Simulation summary

Rh2PtSn in P4/mmm was studied in HSE06, where its near-Fermi-level density of states (DOS, window half-width ≈ 0.2 eV) equals 0.489 states/eV per atom and its Fermi velocity averaged over the Fermi surface equals 4.999 10⁵ m/s.
Within r2SCAN+D3(BJ), CuLiNaPS4 in I-4 (-1.6% biaxial strain in the (001) plane) is found to have a calculated minimum vertical band gap of 2.447 eV.